Crystal	Symmetry	Case	Theory	Remark	Result	measured
PdAuNiSn2	P3m1, no. 156	-	GGA-PBEsol	-	formation energy -0.29 eV per atom	-
Sr4RuFeO8	Cmmm	neutral Sr interstitial, 28-atom cell	AM05+U	doubtful	density of states within about 0.4 eV of the Fermi level 0.288 states/eV per atom; spin polarisation near the Fermi level 0.98 %; net spin moment of the cell 10.09 μB; largest spin moment on one atom 4.174 μB	-
Zr3Rh2PdAlIn2	Amm2, no. 38	-	MACE-MPA-0 (machine-learned potential)	-	bulk modulus 110 GPa	-
NbVO5	P21/m	(010) surface, 9.2 Å film	r²SCAN+D3(BJ)	-	surface energy 0.92 J/m²	-
TiPdIn	P-62m	(10-10) surface, 17.6 Å film	r²SCAN	doubtful	surface energy 1.51 J/m²	-
V3Ir	Fm-3m	(110) surface, 8.4 Å film	GGA-PBEsol	-	density of states within about 0.2 eV of the Fermi level 0.892 states/eV per atom	-
cesium fluorosilicate	Fm-3m, no. 225	B substituting for Si, 1 in 4	r²SCAN	-	net spin moment of the cell 0.999 μB; largest spin moment on one atom 0.158 μB	-
TaRhCoZn (110)	F-43m, no. 216	4.2 Å film	LDA	-	work function 4.68 eV	-
Heusler HfNi2Al	Fm-3m	Ti substituting for Hf, 1 in 8	GGA-PBEsol	-	substitution energy 0.04 eV	-
Ca3Mg2In2	-	(001) surface slab, about 10 Å thick (on the ordered crystal's own axes), with Ba for the outermost Ca	HSEsol	-	calculated band gap 0.00 eV	-
RhCo3Pt2 (10-10)	P-3m1, no. 164	4.6 Å film	PET-OMat-S (machine-learned potential)	-	surface energy 2.04 J/m²	-
Y3InN2	P63/mmc, no. 194	Hf substituting for Y (6-fold site), 1 in 18	r²SCAN	doubtful	density of states within about 0.4 eV of the Fermi level 0.341 states/eV per atom	-
chalcopyrite copper indium diselenide	-	Ni substituting for Cu, 10% Ni	GGA-PBEsol	-	calculated gap between filled and empty levels 0.000 eV	-
MoAl5	R-3c, no. 167	Bi substituting for Mo, 1 in 8	r²SCAN	-	lattice constant a 4.946 Å; lattice constant c 26.58 Å; mean distance from the doped site to its 12 nearest neighbours 2.962 Å; change in volume per atom 3.247 %	-
Fe3AlSi2	P4/mmm	-	GGA-PBEsol	-	formation energy -0.60 eV per atom	-
IrPt2Zn	Cmmm, no. 65	neutral antisite Zn on the Pt sublattice, 32-atom cell	OFR2	-	density of states within about 0.4 eV of the Fermi level 0.696 states/eV per atom	-
B2 cobalt aluminide	Pm-3m, no. 221	Mn substituting for Al, 6.25% Mn	GGA-PBEsol	-	density of states within about 0.4 eV of the Fermi level 0.501 states/eV per atom; spin polarisation near the Fermi level 18.14 %; net spin moment of the cell 4.891 μB; largest spin moment on one atom 3.029 μB	-
Sn7SiGe8	Cm, no. 8	neutral vacancy on the Ge sublattice (site 5 of 8), 48-atom cell	r²SCAN	doubtful: a label or description may not fit the structure that was computed	mean outward shift of the defect site's first shell of neighbours -0.547 Å	-
Sr3V2AsO7	Cm, no. 8	far pair	PET-OMat-S (machine-learned potential)	-	interaction energy of the pair (negative for attraction) -0.637 eV	-
ZrSnS2Se2	P-1, no. 2	Ga substituting for Sn, 1 in 4	r²SCAN+D3(BJ)	-	lattice constant a 3.672 Å; lattice constant b 6.548 Å; lattice constant c 12.70 Å; mean distance from the doped site to its 6 nearest neighbours 2.628 Å; change in volume per atom -1.172 %	-
Sb4SeTe5	-	neutral Sb vacancy (next to 2 Se and 4 Te) in a sheet, 20-atom cell	GGA-PBEsol	-	height between the outermost atoms 7.294 Å; mean outward shift of the defect site's first shell of neighbours -0.463 Å; largest shift of a host atom 2.458 Å	-
FeCo4Ge	-	(100) surface slab, about 15 Å thick (on the ordered crystal's own axes), with Pt for the outermost Co	HSE	-	density of states within about 0.2 eV of the Fermi level 0.269 states/eV per atom; spin polarisation near the Fermi level -21.57 %; largest spin moment on one atom 3.338 μB	-
α-TeO2	P41212	Sc substituting for Te, 1 in 16	HISS	-	calculated widest gap near the Fermi level 4.189 eV; calculated gap between filled and empty levels 0.000 eV; net spin moment of the cell 1 μB; largest spin moment on one atom 0.104 μB	undoped TeO2 (α, P41212): optical gap = 3.75 eV
HfZr3Se8	R-3m	-	HSE06+D3(BJ)	-	calculated widest gap near the Fermi level 0.884 eV; calculated gap between filled and empty levels 0.884 eV	-